Computed values

B on Si's site next to interstitial Fe in diamond cubic Si (Fd-3m) (charge +1, spin 2, about Cs symmetry, nucleus: Si with 4 Si at 2.36 to 2.42 Å and 1 Fe at 2.74 Å, 2.74 Å from the atom with the most spin) was studied in r²SCAN on HSE06 geometries, where its net spin within the atom's Voronoi cell equals 0.025 electrons. Within HSE06, P on Si's site in beta-Si3N4 (P63/m) (charge 0, spin 1/2, about C1 symmetry, nucleus: Si with 4 N at 1.73 Å, 4.9 Å from the atom with the most spin) (remark: this charge is never the stable one) is found to have a net spin within the atom's Voronoi cell of 0.010 electrons, a site-projected net spin of s character (PAW sphere) of 0.004 electrons, a PAW-sphere p spin population of the atom of 0.005 electrons and a d-orbital spin population in the atom's PAW sphere of 0.001 electrons.